According to harmonic transition-state theory on rev-vdW-DF2, the reaction N2H4* → 2 NH2* on Mo(321) precovered with 1.8 acac per nm² (1.67 nm² cell, acac: acetylacetonate) (remark: this method missed its lab check on clean surfaces' barriers; the layer has a lower arrangement that the search missed; any barrier to entering the layer is left out) has a base-10 logarithm of the reaction probability per incident gas molecule at 300 °C, if not blocked by the layer of 0.0.

At the harmonic transition-state theory on RPBE//rev-vdW-DF2 level, the reaction Ru(Me-amd)2(CO)2* → Ru(Me-amd)2(CO)* + CO* on Ru(0001) precovered with 15.7 Zn per nm² (1.59 nm² cell, Me-amd: N,N'-dimethylacetamidinate) (remark: may be too fast, as any rise to the separated fragments isn't counted) shows a common logarithm of the reaction probability per molecule striking the surface from the gas at 300 °C of -35.5.